Calculations on trigonal sodium iridium telluride NaIrTe2 (P-3m1, trigonal) with HISS yield an elastic stiffness coefficient c13 of 30.00 GPa, an elastic stiffness coefficient c33 of 54.87 GPa, an elastic stiffness coefficient c44 of 21.96 GPa, a Poisson's ratio (Voigt–Reuss–Hill average) of 0.257, a longitudinal wave speed cL in a polycrystal of 3.508 km s⁻¹ and a transverse elastic wave velocity in the polycrystal of 2.006 km s⁻¹.

Calculations on Sr2LaFe2RuO9 (P-3m1) with GGA-PBEsol yield an elastic stiffness coefficient c13 of 123.7 GPa, an elastic stiffness coefficient c33 of 305.5 GPa, an elastic stiffness coefficient c44 of 96.03 GPa, a maximum zone-centre vibrational frequency of the computational cell of 690.0 cm^-1, a maximum spin magnetic moment on a single atom of 2.778 μB and a Poisson's ratio (Voigt–Reuss–Hill average) of 0.283.

With HSE, we obtain for tetragonal Nb-Rh-Al compound NbRh2Al (P4/mmm, tetragonal) an elastic stiffness coefficient c13 of 164.7 GPa, an elastic stiffness coefficient c33 of 376.5 GPa, an elastic stiffness coefficient c44 of 128.2 GPa, a Poisson's ratio (Voigt–Reuss–Hill average) of 0.288, a longitudinal wave speed cL in a polycrystal of 6.409 km s⁻¹ and a transverse elastic wave velocity in the polycrystal of 3.494 km s⁻¹.

With HSE, we obtain for tetragonal V-Ir-Zn compound VIr2Zn (P4/mmm, tetragonal) an elastic stiffness coefficient c13 of 193.3 GPa, an elastic stiffness coefficient c33 of 278.6 GPa, an elastic stiffness coefficient c44 of 124.5 GPa, a Poisson's ratio (Voigt–Reuss–Hill average) of 0.314, a longitudinal wave speed cL in a polycrystal of 4.885 km s⁻¹ and a transverse elastic wave velocity in the polycrystal of 2.544 km s⁻¹.

With GGA-PBEsol, we obtain for tetragonal LaBiO2Br2 (P4mm, tetragonal) an elastic stiffness coefficient c13 of 34.27 GPa, an elastic stiffness coefficient c33 of 32.48 GPa, an elastic stiffness coefficient c44 of 25.04 GPa, a Poisson's ratio (Voigt–Reuss–Hill average) of 0.257, a longitudinal wave speed cL in a polycrystal of 3.338 km s⁻¹ and a transverse elastic wave velocity in the polycrystal of 1.909 km s⁻¹.

Calculations on rhombohedral scandium tin phosphide Sc2SnP (R-3m, rhombohedral) with HISS yield an elastic stiffness coefficient c13 of 59.54 GPa, an elastic stiffness coefficient c33 of 157.7 GPa, an elastic stiffness coefficient c44 of 51.92 GPa, a Poisson's ratio (Voigt–Reuss–Hill average) of 0.270, a longitudinal wave speed cL in a polycrystal of 5.636 km s⁻¹ and a transverse elastic wave velocity in the polycrystal of 3.165 km s⁻¹.

With GGA-PBEsol, we obtain for tetragonal magnesium silver titanium selenide MgAg2TiSe4 (I-4, tetragonal) an elastic stiffness coefficient c13 of 50.49 GPa, an elastic stiffness coefficient c33 of 63.08 GPa, an elastic stiffness coefficient c44 of 11.20 GPa, a Poisson's ratio (Voigt–Reuss–Hill average) of 0.417, a longitudinal wave speed cL in a polycrystal of 3.712 km s⁻¹ and a transverse elastic wave velocity in the polycrystal of 1.402 km s⁻¹.

With GGA-PBEsol, we obtain for rhombohedral Pb3CdSTe3 (R3m, rhombohedral) an elastic stiffness coefficient c13 of 40.25 GPa, an elastic stiffness coefficient c33 of 68.90 GPa, an elastic stiffness coefficient c44 of 25.37 GPa, a Poisson's ratio (Voigt–Reuss–Hill average) of 0.323, a longitudinal wave speed cL in a polycrystal of 3.124 km s⁻¹ and a transverse elastic wave velocity in the polycrystal of 1.598 km s⁻¹.

Calculations on hexagonal Mn-Pb compound Mn3Pb (P6_3/mmc, hexagonal) with GGA-PBEsol yield an elastic stiffness coefficient c13 of 96.58 GPa, an elastic stiffness coefficient c33 of 271.6 GPa, an elastic stiffness coefficient c44 of 61.07 GPa, a maximum spin magnetic moment on a single atom of 1.608 μB, a Poisson's ratio (Voigt–Reuss–Hill average) of 0.307 and a longitudinal wave speed cL in a polycrystal of 4.390 km s⁻¹.

Calculations on tetragonal Cr-Sn compound Cr2Sn (I4/mmm, tetragonal) with GGA-PBEsol yield an elastic stiffness coefficient c13 of 147.9 GPa, an elastic stiffness coefficient c33 of 281.2 GPa, an elastic stiffness coefficient c44 of 90.29 GPa, a Poisson's ratio (Voigt–Reuss–Hill average) of 0.299, a longitudinal wave speed cL in a polycrystal of 5.938 km s⁻¹ and a transverse elastic wave velocity in the polycrystal of 3.178 km s⁻¹.

Calculations on Co3GeAl2 (P4/mmm) with HSE yield an elastic stiffness coefficient c13 of 103.9 GPa, an elastic stiffness coefficient c33 of 263.7 GPa, an elastic stiffness coefficient c44 of 87.00 GPa, a maximum spin magnetic moment on a single atom of 0.975 μB, a Poisson's ratio (Voigt–Reuss–Hill average) of 0.267 and a longitudinal wave speed cL in a polycrystal of 6.203 km s⁻¹.

With GGA-PBEsol, we obtain for tetragonal Ir-Cu compound Ir3Cu (P4/mmm, tetragonal) an elastic stiffness coefficient c13 of 229.8 GPa, an elastic stiffness coefficient c33 of 386.2 GPa, an elastic stiffness coefficient c44 of 192.2 GPa, a Drude ħω_p (rms average over x, y and z) of 7.022 eV, a free-carrier plasma energy in the ab plane of 7.344 eV and a bare c-axis plasma frequency ωp,c of 6.329 eV.